At the r2SCAN level, Al2Nb2Re2O15 (space group R-3m, #166) shows a volume of 17.4 Å³ per atom. According to r2SCAN+rVV10, the (001) facet of anti-K2NiF4-type Ba4Bi2O has a semilocal ionisation energy of 3.57 eV and a semilocal electron affinity of 2.72 eV. According to HSE06 trap levels in a Markov noise model with charge-sheet steps, threefold-coordinated F in 4 nm HfO2 on 1 nm SiO2 with a +0.2 V dipole has a log10 of the telegraph noise in µV of 2.45. At the HSE06, with the vacuum from r2SCAN+rVV10 level, the (0001) facet of K2Mg(CO3)2 (space group R-3m, #166) shows an ionisation energy by HSE06 of 4.51 eV and an electron affinity by HSE06 at the most stable face of -1.74 eV.